Computed values

When the nearest metal to an H on metal at an O vacancy holding one H (charge -1; with two electrons trapped on metals) in amorphous In-Ga oxide (In:Ga = 1:5) is calculated with HSE06 ΔSCF on r2SCAN geometries (remark: not checked against measurements; a learned potential made the glass; some sites may ionize in a larger cell; some sites include a lasting rearrangement of the glass; most sites are probably less stable than at charge +1), the 1-sigma scatter of the Ga 2p core-electron binding energy shift (ΔCEBE) across 22 sites where the atom concerned is gallium is 0.38 eV.